r²SCAN+rVV10 gives Fm-3m SnTe(100) on R-3m CuInO2(01-12) a work of separation of 0.76 J/m², a shortest distance across of 2.30 Å and an interface dipole of -0.16 eV. r²SCAN+rVV10 predicts that a Co2AlSi2(0001)/V2AlC(0001) stack has a work of separation of 4.49 J/m², a shortest distance across of 2.32 Å and a contact potential of 0.11 eV. r²SCAN+rVV10 gives a TiSi2(001) [Fddd]/Sb2Se3(100) stack (remark: this method failed a lab check: work of separation) a work of separation of 1.07 J/m². r²SCAN+rVV10 predicts that a tetragonal GeO2(110)/ZnGeAs2(101) stack has a work of separation of 0.70 J/m², a shortest distance across of 1.99 Å and an interface dipole of 1.03 eV. r²SCAN+rVV10 gives the Pd(111)/RuO2(110) interface a work of separation of 1.91 J/m², a work of adhesion (at most twice the metal's surface energy) of 1.91 J/m², a contact angle of 89 degrees and a spacing of 1.59 Å. r²SCAN+rVV10 gives a CuAlTe2(001)/PdSe2(001) stack a work of separation of 0.27 J/m², a shortest distance across of 3.29 Å and an interface dipole of 0.08 eV. r²SCAN+rVV10 predicts that a Zr5Si3(10-10)/MgSe(100) stack (remark: this method failed a lab check: work of separation) has a work of separation of 1.72 J/m². r²SCAN+rVV10 predicts that a BiGaO3(001)/rhombohedral Ga2O3(01-12) stack has a work of separation of 1.51 J/m², a shortest distance across of 1.83 Å and an interface dipole of 1.55 eV. r²SCAN+rVV10 gives the RuAl(110)/WSi2(001) interface (remark: this method failed its lab check) a work of separation of 4.15 J/m², a work of adhesion (at most twice the metal's surface energy) of 4.15 J/m² and a contact angle of 57 degrees. r²SCAN+rVV10 predicts that the AgMg(110)/bixbyite-structured In2O3(110) interface (remark: this method failed its lab check) has a work of separation of 1.75 J/m², a work of adhesion (at most twice the metal's surface energy) of 1.75 J/m² and a contact angle of 53 degrees. r²SCAN+rVV10 predicts that P-4m2 InGaAs2(112) [zincblende (110)] on F-43m InSb(110) has a work of separation of 0.62 J/m², a shortest distance across of 2.64 Å and an interface dipole of 0.27 eV. r²SCAN+rVV10 predicts that the Ni(111)/Ni2Si(100) interface (remark: this method failed its lab check) has a work of separation of 3.70 J/m², a work of adhesion (at most twice the metal's surface energy) of 3.70 J/m² and a contact angle of 60 degrees. r²SCAN+rVV10 predicts that a Ca2Si(001)/K2Pt(111) stack has a work of separation of 0.85 J/m², a shortest distance across of 2.82 Å and an interface dipole of 1.41 eV. r²SCAN+rVV10 predicts that P-62m TaN(10-10) on P-31m Ta2N(0001) has a work of separation of 5.63 J/m², a shortest distance across of 2.24 Å and a contact potential of -0.46 eV. r²SCAN+rVV10 predicts that a BaTiF6(11-20)/BaMg2Sb2(0001) stack has a work of separation of 0.50 J/m², a shortest distance across of 1.96 Å and an interface dipole of 0.20 eV. r²SCAN+rVV10 predicts that a Pd7Se2(001)/Ge(110) stack (remark: this method failed a lab check: work of separation) has a work of separation of 2.45 J/m². r²SCAN+rVV10 gives the CuZn(110)/GaPO4(01−12) interface (remark: this method failed a lab check: a work of adhesion's change between two substrates) a work of separation of 0.64 J/m², a work of adhesion (at most twice the metal's surface energy) of 0.64 J/m² and a contact angle of 127 degrees. r²SCAN+rVV10 predicts that the Y(0001)/LiTaO3(10−10) interface (remark: this method failed its lab check) has a work of separation of 2.02 J/m² and a work of adhesion (at most twice the metal's surface energy) of 2.02 J/m². r²SCAN+rVV10 predicts that a SrTiO3(110)/ZnSe(110) stack has a work of separation of 1.07 J/m², a shortest distance across of 2.00 Å and an interface dipole of -1.70 eV. r²SCAN+rVV10 gives P-4m2 Ga2AsP(100) [zincblende (110)] on Pnma Sb2S3(100) a work of separation of 0.35 J/m², a shortest distance across of 2.48 Å and an interface dipole of 0.80 eV. r²SCAN+rVV10 gives NiAl(110) on Ti-ended TiB2(0001) (aluminium diboride structure) a work of separation of 4.32 J/m², a work of adhesion (at most twice the metal's surface energy) of 4.00 J/m², a contact angle of 0 degrees and a spacing of 2.22 Å. r²SCAN+rVV10 predicts that the Ni(001)/TiN(001) interface has a work of separation of 2.92 J/m², a work of adhesion (at most twice the metal's surface energy) of 2.92 J/m², a contact angle of 90 degrees and a spacing of 1.97 Å. r²SCAN+rVV10 gives a K2PdCl6(100)/Ba3In2O6(001) stack a work of separation of 0.31 J/m², a shortest distance across of 2.67 Å and an interface dipole of 0.38 eV. r²SCAN+rVV10 predicts that Be(0001) on CoSi(001) (FeSi structure) has a work of separation of 3.06 J/m², a work of adhesion (at most twice the metal's surface energy) of 3.06 J/m², a contact angle of 58 degrees and a spacing of 1.74 Å.